First-principles data

Task: estimate the PET-OMat-S (machine-learned potential) result for LuNi4Au [F-43m] (keeping the HfNi4Au lattice).
Answer: lowest optical phonon at the zone centre (negative if imaginary) 114.7 cm⁻¹

Q: What does r2SCAN meta-GGA give for Ge2SiN4 [R3m]?
A: The lowest optical phonon at the zone centre (negative if imaginary) is 152.9 cm⁻¹, the mean lattice thermal conductivity at 300 K is 43.82 W/(m K), the lattice thermal conductivity across the c axis at 300 K is 43.61 W/(m K) and the mean lattice thermal conductivity at 300 K with a single isotope of each element is 46.17 W/(m K).

Q: What does DFT (PBEsol) give for LiCdInSe3 [Cm]?
A: The lowest optical phonon at the zone centre (negative if imaginary) is 43.97 cm⁻¹.

Q: What does PET-OMAD-S+D3(BJ) (machine-learned potential) give for AuCOBr [Pmmn] (remark: doubtful: it relaxed to a cell whose proportions differ from the given one's by over 8%)?
A: The lowest optical phonon at the zone centre (negative if imaginary) is 26.31 cm⁻¹.

Task: estimate the Vashishta (force field) result for wurtzite InP (-2.4% strain along the [11-20] axis, no transverse cell relaxation).
Answer: lowest optical phonon at the zone centre (negative if imaginary) 67.73 cm⁻¹

Task: estimate the DFT (PBEsol) result for IrPdGe4 [P4/mmm].
Answer: lowest optical phonon at the zone centre (negative if imaginary) 91.03 cm⁻¹

Task: estimate the PET-OMat-S+D3(BJ) (machine-learned potential) result for ordered Hg0.5Cd0.5Se [Cm].
Answer: lowest optical phonon at the zone centre (negative if imaginary) 18.10 cm⁻¹

Q: What does HSE06 hybrid DFT give for Hg2SiS4 [I-42m]?
A: The lowest optical phonon at the zone centre (negative if imaginary) is 28.35 cm⁻¹.

Task: estimate the PET-MAD-S 1.6 (machine-learned potential) result for ordered Sn0.1Ge0.3Si0.6 [Imm2] ((100) biaxial strain, ε = -1.5%).
Answer: lowest optical phonon at the zone centre (negative if imaginary) 57.52 cm⁻¹

Task: estimate the DFT (PBEsol) result for Hf2Co [I4/mcm].
Answer: lowest optical phonon at the zone centre (negative if imaginary) 72.29 cm⁻¹, resistivity from phonons at 300 K (in the basal plane) 91.06 μΩ cm, resistivity from phonons at 300 K (along c) 85.91 μΩ cm, electron-phonon coupling constant λ 0.900 and electrons' mean free path at 300 K 1.890 nm

Q: What does DFT (PBEsol) give for ordered Sr0.8Ca0.2S [I4/mmm]?
A: The lowest optical phonon at the zone centre (negative if imaginary) is 53.72 cm⁻¹, the mean electronic relative permittivity is 4.917, the mean lattice thermal conductivity at 300 K is 7.829 W/(m K), the lattice thermal conductivity across the c axis at 300 K is 8.811 W/(m K), the mean lattice thermal conductivity at 300 K with a single isotope of each element is 7.893 W/(m K) and the long-wavelength refractive index (mean over directions) is 2.217.

Task: estimate the HISS result for InTeS [Cmcm] (under an applied pressure of 4.5 GPa).
Answer: lowest optical phonon at the zone centre (negative if imaginary) -41.30 cm⁻¹